Calculated properties

formula & space group & method & remark & electron effective mass m* [mₑ] \\
\hline
RbKH$_2$F$_4$ & I422 & mBJ & - & 0.64 \\
Ba2PbSnSe3S & Pm & hybrid DFT (HSE06) & - & 0.32 \\
Sr$_3$BaH$_4$P$_4$ & Imm2 & rev-vdW-DF2 & - & 0.53 \\
Rb$_5$K$_3$S$_4$ (rubidium potassium sulfide) & Pm & DFT-PBEsol & - & 0.30 \\
TlMgInCl6 & P312 & DFT-PBEsol & doubtful & 0.86 \\
ZrMo$_2$Se$_8$ (zirconium molybdenum selenide) & P-3m1 & r²SCAN+D3(BJ) & - & 0.72 \\
MnBaSO & P2$_1$/m & DFT-PBEsol & - & 0.93 \\
NbGaBr$_6$ (niobium gallium bromide) & R-3 & DFT-PBEsol & - & 0.31 \\
CaHe$_2$SnF$_6$ & Fm-3m & DFT (r2SCAN) & - & 0.94 \\
HfSeH$_2$ & R3m & DFT (r2SCAN) & doubtful & 0.32 \\
InGa$_3$Te$_{10}$ (indium gallium telluride) & Cm & rVV10 & doubtful & 0.17 \\
Rb$_2$BeCdAs$_2$ (rubidium beryllium cadmium arsenide) & P-4m2 & DFT-PBEsol & - & 0.09 \\
CaTiV$_2$O$_8$ (calcium titanium vanadium oxide) & I-4m2 & DFT (r2SCAN) & - & 1.14 \\
K2NaAuO & P4/mmm & DFT-PBEsol & - & 0.33 \\
MnRe$_3$Ga$_4$Si$_4$ (manganese rhenium gallium silicide) & I4mm & DFT (r2SCAN) & doubtful: the gap is so narrow that the bands may be inverted & 0.66 \\
NbInTlCsTe$_4$ & I222 & DFT (r2SCAN) & doubtful & 0.95 \\
Ag$_3$Fr$_2$I$_2$Br$_3$ & C2/m & hybrid DFT (HSE06) & - & 0.29 \\
Mg$_2$Be$_2$SeTe$_3$ & R3m & MS1 & - & 0.39 \\
GaInZnSe$_2$STe & P1 & DFT-PBEsol & - & 0.14 \\
Hg$_2$GeTe$_4$ & I-42m & DFT-PBEsol & - & 0.05 \\
FrTl$_2$TaO$_4$ (francium thallium tantalum oxide) & I-42m & DFT-PBEsol & - & 0.43 \\
Cs$_4$Na$_3$LiSe$_4$ (cesium sodium lithium selenide) & I-42m & mBJ & - & 0.50 \\
Ga$_3$InSbAs$_3$ & Amm2 & hybrid DFT (HSE06) & - & 0.04 \\
InYSSe & R3m & DFT (r2SCAN) & doubtful & 0.90 \\